Calculated properties

DFT-r2SCAN run on YGaSiGe (P4/mmm), 2 + 2 superlattice finished: density = 5.660 g/cm³, mean distance to the nearest neighbour = 2.921 Å, lattice constant a = 4.251 Å, lattice constant c = 16.84 Å, mean distance from Ge to its 12 nearest neighbours = 3.042 Å, mean distance from Si to its 12 nearest neighbours = 2.953 Å
DFT-r2SCAN run on Ti4Sn2CP (P-3m1), 1 + 1 superlattice finished: density = 5.981 g/cm³, mean distance to the nearest neighbour = 2.438 Å, lattice constant a = 3.281 Å, lattice constant c = 14.05 Å, mean distance from P to its 6 nearest neighbours = 2.375 Å, mean distance from C to its 6 nearest neighbours = 2.180 Å
DFT-PBEsol run on In3GaTe2S2 (Pm) finished: density = 5.724 g/cm³, mean distance to the nearest neighbour = 2.558 Å, lattice constant a = 4.737 Å, lattice constant b = 4.130 Å, lattice constant c = 10.88 Å, β of the conventional cell = 90.31 °
DFT-PBEsol run on Ba2SnPbO6 (P4/mmm), 1 + 1 superlattice finished: formation energy = -2.02 eV/atom
PET-OMat-S (machine-learned potential) run on Pt3Rh3Mg4In2 (Pmma), 2 + 2 superlattice finished: volume = 16.2 Å³/atom
DFT-PBEsol run on CoRuCuAl2 (P4mm), 1 + 1 superlattice finished: volume = 12.2 Å³/atom
PET-MAD-S 1.6 (machine-learned potential) run on Lu2SbAs (R-3m) finished: elastic constant C44 = 67.15 GPa, highest zone-centre vibration of the computed cell = 175.7 cm⁻¹, Poisson's ratio (Hill average) = 0.208, longitudinal speed of sound in a polycrystal = 4.015 km/s, transverse speed of sound in a polycrystal = 2.439 km/s, elastic Debye temperature = 274.6 K
mTASK run on Ba4CuAuAs2 (P4/nmm), 2 + 2 superlattice (remark: doubtful) finished: mean electron effective mass = 0.19 m_e